| crystal | space group | theory | density of states within about 0.4 eV of the Fermi energy [states/eV per atom] |
|---|---|---|---|
| AgSnBi | F-43m | TM | 0.395 |